{"compound": "Sc2YN3", "space_group": "P-3m1, #164", "method": "PET-MAD-S 1.6 (machine-learned potential)", "modulus of rigidity (Hill average) [GPa]": 143.9, "Hill-averaged Young's modulus [GPa]": 337.2, "elastic stiffness constant C11 [GPa]": 355.5, "elastic stiffness constant C12 [GPa]": 78.53, "elastic stiffness constant C13 [GPa]": 72.51, "elastic stiffness constant C33 [GPa]": 381.6}
{"compound": "cubic BaTiO3", "space_group": "Pm-3m", "system": "-3% uniaxial strain along [111]", "method": "DFT-LDA", "elastic strain energy [meV/atom]": 12.19, "σ_uniaxial (tensile > 0) [GPa]": -10.76}
{"compound": "ZrMnO3", "space_group": "R3c, #161", "method": "rigid-ion Morse (force field)", "incompressibility [GPa]": 177}
{"compound": "RhNiCu", "space_group": "P3m1", "system": "on the lattice of CoNiCu", "method": "vdW-DF2", "magnetic moment per atom [Bohr magnetons per atom]": 0.33}